DFT results

formula  space group  system  theory  remark  result  measured
monoclinic Ge₄SSe₂Te  Pm  -1% biaxial strain in the (001) plane  rev-vdW-DF2  -  lattice parameter a 4.418 angstrom; length of lattice vector b 3.880 angstrom; c-axis length 11.16 angstrom; calculated density 5.279 g/cc; average nearest-neighbour interatomic distance 2.554 angstrom; shortest Ge–X distance (X in the first shell) 2.408 angstrom  -
C15 NbCr2  Fd-3m  -  PBEsol  -  density of states N(E) averaged over approximately E_F ± 0.2 eV 1.113 states/eV per atom  -
TiMo₃S₆Se₂  -  two-dimensional structure, +2% biaxial strain in its plane  PBE  -  average nearest-neighbour interatomic distance 2.447 angstrom; distance between the outermost atomic planes 3.205 angstrom; shortest Mo–X distance (X in the first shell) 2.420 angstrom; distance from molybdenum to the furthest atom in its first coordination sphere 2.565 angstrom  -
cubic CaTiO3  Pm-3m  started as Cmmm  WC  doubtful: it includes the strain energy of another functional's geometry  formation energy per atom -3.30 eV/atom  CaTiO3 (Pnma): formation enthalpy = -1658.5 kJ/mol (298 K)
monoclinic Hf₂ZrSe₅Te  Cm  -  PBE+D3(BJ)  doubtful  density of states N(E) averaged over approximately E_F ± 0.2 eV 0.117 states/eV per atom  -
Sc4RuZnGa2  R-3m  -  PBE  doubtful: it includes the strain energy of another functional's geometry  formation energy per atom -0.57 eV/atom  -
hexagonal CaCdIn₁₀  P6/mmm  -  r²SCAN+rVV10  -  atomic volume 28.2 Å³/atom  -
rhombohedral ordered Sn₀.₀₆₂₅Ge₀.₁₈₇₅Si₀.₇₅  R3m  +1.5% biaxial strain in the (0001) plane  LDA  doubtful: the gap is so narrow that the bands may be crossed or inverted  computed direct gap E_g,dir 0.383 eV  -
tetragonal Ba₃ZrNb₂O₉  P4/mmm  -  PBEsol  -  density of states N(E) averaged over approximately E_F ± 0.4 eV 0.178 states/eV per atom  -
Cs2HfVBr6  P-3m1  -  PBEsol  -  atomic volume 30.0 Å³/atom  -
orthorhombic ordered Ba₀.₇₅Sr₀.₂₅Si₂  Cmmm  -  PBEsol  -  computed bandgap energy 0.00 eV  -
hexagonal YHf₂Zr  P6̄m2  at 1.5 GPa  vdW-DF-C09  -  density of states N(E) averaged over approximately E_F ± 0.2 eV 0.897 states/eV per atom; average Fermi velocity 2.724 10⁵ m/s  -